Calculated properties

r²SCAN with the coupling to phonons predicts that the Mg-In-Sn compound Mg2In6Sn (space group P-1, #2) has a Sommerfeld coefficient γ in r2SCAN of 16.94 mJ/(mol K²).

DFT-r2SCAN gives calcium aluminum arsenide (Ca3AlAs3) (space group Pnma, #62) a lattice thermal conductivity in its best direction at 300 K by the Boltzmann equation in r2SCAN of 3.71 W/(m K).

r²SCAN with independent particles and HSE06's gap gives BaGe2O5 (space group Pbam, #55) a Abbe number of 33.5, a spread of the onset of absorption between polarisations of 0.16 eV, an electronic permittivity by independent particles of 3.71, a limiting solar efficiency of a film 500 nm thick of 0.6 % and an absorption coefficient at 589 nm of 0.00 per μm.

DFT-r2SCAN gives a (331)-oriented surface of scandium titanium oxide (Sc2Ti2O7) (space group Fd-3m, #227) (remark: perhaps lowered by a distortion) a surface energy of 0.97 J/m².

DFT-r2SCAN predicts that γ-CuTi-type TiAg has a bulk modulus of 120 GPa.

r²SCAN+rVV10 predicts that Al5As3S3 (space group Cm) has a shear modulus of 34 GPa and a Young's modulus of 86 GPa.

r²SCAN+rVV10 gives AlSiTe3 (space group P-31m, #162) a density of 4.99 g/cm³, an energy above competing phases of -15 meV/atom and a cohesive energy of 3.54 eV/atom.

r²SCAN, from the optical spectrum gives Ni4SiB (space group Pnma, #62) a plasma energy of the free electrons of 3.96 eV.

r²SCAN+rVV10 predicts that CrGeS3 (space group R-3, #148) has a net moment of 0.00 μB per atom.

DFT-r2SCAN predicts that barium palladium germanide (BaPdGe2) (space group Cmcm, #63) has a mean ε2 of the transitions between bands from 800 to 2500 nm of 23.5, a mean absorption of a small sphere in water from 700 to 1350 nm of 8.6 μm² per μm³ and a mean absorption of a small sphere in water from 400 to 700 nm of 22.0 μm² per μm³.

derived from first-order quasi-harmonic phonons in HSE06 (with r²SCAN's k-mesh correction) gives NaBC (space group P63/mmc, #194) a thermoelastic relaxation strength at 300 K by HSE06 of 9.60 parts per thousand.

DFT-PBEsol gives NdCo2Ge2 (space group I4/mmm) a shear modulus of 76 GPa and a Young's modulus of 192 GPa.

DFT-r2SCAN gives scandium hafnium nitride (Sc4HfN4) (space group R-3m, #166) a net moment of 0.00 μB per atom.

r²SCAN+rVV10, harmonic gives In3Se4 (space group R-3m) a lowest optical phonon at Γ (negative if imaginary) by r2SCAN of 33 cm⁻¹, a highest phonon at Γ without the LO shift by r2SCAN of 201 cm⁻¹, a lowest phonon among the waves that double the cell (negative if imaginary) by r2SCAN of 13 cm⁻¹, a most imaginary phonon (negative, or 0 if there is none) by r2SCAN of 0 cm⁻¹, a top of the phonon spectrum by r2SCAN of 202 cm⁻¹ and a mean phonon frequency by r2SCAN of 119 cm⁻¹.

DFT-r2SCAN predicts that the (011) surface of perovskite SrIrO3 (space group Pnma) has a surface energy of 1.19 J/m².

r²SCAN+rVV10, from the optical spectrum predicts that Fe7Ga (space group I4/mmm) has a plasma energy of the free electrons of 4.64 eV.

DFT-r2SCAN gives manganese indium chromium selenide (Mn2InCr3Se8) (space group R-3m, #166) a bulk modulus of 70 GPa.

DFT-r2SCAN predicts that calcium bismuth oxide (Ca4Bi2O9) (space group P-3c1, #165) has a calculated band gap of 2.09 eV.

DFT-r2SCAN gives Ba4O3 (space group R-3m) a phonon-limited resistivity at 300 K along the best direction of 63.87 μΩ cm.

Boltzmann equation in r²SCAN, with Ga's mass set to 27 gives stannite CuZn2GaS4 (temperature: 300, mass of: Ga, mass: 27.0) a mean lattice thermal conductivity at 300 K by the Boltzmann equation in r2SCAN, with one element's mass changed of 13.01 W/(m K), a lattice thermal conductivity in its best direction at 300 K by the Boltzmann equation in r2SCAN, with one element's mass changed of 13.48 W/(m K), a lattice thermal conductivity in its worst direction at 300 K by the Boltzmann equation in r2SCAN, with one element's mass changed of 12.77 W/(m K), a ratio of the best direction's lattice thermal conductivity to the worst's at 300 K by the Boltzmann equation in r2SCAN, with one element's mass changed of 1.06, a mean lattice thermal conductivity with one isotope of each element at 300 K by the Boltzmann equation in r2SCAN, with one element's mass changed of 13.18 W/(m K) and a mean width of the phonons, as a share of their frequency, at 300 K by the Boltzmann equation in r2SCAN, with one element's mass changed of 2.27 %.

DFT-r2SCAN predicts that the Ba-Ir-In compound BaIr2In5 (space group Immm, #71) has a net moment of 0.00 μB per atom.

r²SCANh predicts that α-Ga2O3 has an energy of formation of -2.10 eV per atom. In the lab, Ga2O3 (C2/m) shows a formation enthalpy of -1080 kJ/mol (298 K).

DFT-HSE06 predicts that mercury cadmium telluride (HgCd3Te4) (space group I-42m, #121) has a volume of 35.3 Å³ per atom.

DFT-r2SCAN gives chromium titanium selenide (CrTi2Se4) (space group C2/m, #12) a net moment of 0.86 μB per atom.